First-principles data

PBE predicts that Ho2Mn3B6 [Cmmm] has a heat of formation of -0.48 eV/atom. PBEsol gives V4GeSn3 [P2/m, no. 10] a heat of formation of 0.26 eV/atom. PBE+D3 gives In2PAs [Cm, no. 8] a heat of formation of -0.23 eV/atom. PBE predicts that the hafnium titanium niobium nitride HfTi2Nb3N6 [C2/m, no. 12] (remark: doubtful: it includes the strain energy of another functional's geometry) has a heat of formation of -1.42 eV/atom. SCAN gives Sr2SeSO6 [Pm, no. 6] a heat of formation of -2.30 eV/atom. AM05 gives the Mn-Fe-Pd compound MnFePd6 [Fm-3m, no. 225] (remark: doubtful: it includes the strain energy of another functional's geometry) a heat of formation of -0.14 eV/atom. revPBE gives Ga4Sb3As [Cm, no. 8] (remark: doubtful: it includes the strain energy of another functional's geometry) a heat of formation of -0.20 eV/atom. PET-OMAD-S+D3(BJ) (machine-learned potential) predicts that In3Se2S [Cm, no. 8] has a heat of formation of -0.48 eV/atom. PBEsol predicts that the gallium germanide GaGe [P6_3/mmc, no. 194] has a heat of formation of 0.12 eV/atom. SevenNet-0 (machine-learned potential) gives GeVCSn [R3m] (remark: doubtful: it includes the strain energy of another functional's geometry) a heat of formation of 0.41 eV/atom. PBEsol gives rammelsbergite (NiAs2) [Pnnm, no. 58] (remark: doubtful: it includes the strain energy of another functional's geometry) a heat of formation of -0.29 eV/atom. LDA predicts that WMoTe4 [Cm] (remark: doubtful: it includes the strain energy of another functional's geometry) has a heat of formation of -0.13 eV/atom. PBE gives V3Ni2Ge [Fd-3m] a heat of formation of -0.14 eV/atom. LDA gives BaSrFeH6 [F-43m] a heat of formation of -0.65 eV/atom. SCAN gives Ga3PSb2 [P3m1, no. 156] (remark: doubtful: it includes the strain energy of another functional's geometry) a heat of formation of -0.17 eV/atom. LDA gives the cadmium magnesium tungsten oxide CdMgW2O8 [P2, no. 3] a heat of formation of -2.48 eV/atom. PBE+D3(BJ) predicts that the tantalum platinum sulfide TaPtS4 [P2/m, no. 10] has a heat of formation of -0.68 eV/atom. r2SCAN gives Pu2C3-type Lu2C3 a heat of formation of -0.44 eV/atom. MACE-MPA-0 (machine-learned potential) gives the Li-Pb-Bi compound LiPbBi [F-43m, no. 216] a heat of formation of -0.14 eV/atom. PBEsol gives the cerium zirconium oxide Ce3ZrO8 [P4/mmm, no. 123] (input structure in space group P-4m2) a heat of formation of -3.52 eV/atom. SevenNet-0 (machine-learned potential) predicts that the lutetium manganese aluminum arsenide LuMn2AlAs [I4mm, no. 107] has a heat of formation of -0.48 eV/atom. AM05 gives SrAl2SnO6 [R32] (remark: doubtful: it includes the strain energy of another functional's geometry) a heat of formation of -2.45 eV/atom. PET-OMAD-S (machine-learned potential) gives In2BP2As [Imm2] a heat of formation of -0.07 eV/atom. PBE predicts that HfWO5 [I4mm] has a heat of formation of -2.63 eV/atom. revPBE gives D019 Ni3Al (remark: doubtful: it includes the strain energy of another functional's geometry) a heat of formation of -0.39 eV/atom. Measurements on Ni3Al (Pm-3m) find a formation enthalpy of -150.8 kJ/mol, or -0.3907 eV/atom (298 K). PBE gives Sr2RhO2S2 [Imm2, no. 44] a heat of formation of -1.46 eV/atom. rVV10 gives Ga2NI [P-6m2, no. 187] a heat of formation of -0.08 eV/atom. LDA predicts that the Ta-W-Ru-Co compound TaWRu3Co3 [P4mm, no. 99] (remark: doubtful: it includes the strain energy of another functional's geometry) has a heat of formation of -0.13 eV/atom. PBE predicts that the cesium tantalum niobium sulfide Cs2TaNbS6 [Fm-3m, no. 225] has a heat of formation of -0.95 eV/atom. PET-OMat-S+D3(BJ) (machine-learned potential) predicts that In5Sb2As3 [C2, no. 5] has a heat of formation of -0.11 eV/atom. MS2 gives Ge2Ga2Se5 [P-3m1] (remark: doubtful: it includes the strain energy of another functional's geometry) a heat of formation of -0.33 eV/atom. LDA predicts that the yttrium aluminum gallium nitride Y6AlGaN8 [C2/m, no. 12] has a heat of formation of -1.71 eV/atom.